Calculated properties

[r2SCAN+rVV10] hydroxylated wz-ZnO(0001) (5.6 μ-OH nm⁻²), surface Zn atom (bonded to 3 O, and to Cl of the adsorbate; 1.4 Å below the adsorbate-free surface's top heavy atom) beside reacted Cl2 (split into Cl (on Zn) and Cl (on O and Zn)), coverage 0.92 per nm² (remark: the slab has an unscreened polarization field; other products may be lower): Zn-O bond length (min) = 1.92 Å, max. Zn-O bond distance = 1.95 Å, surface–adsorbate Zn–Cl bond length = 2.53 Å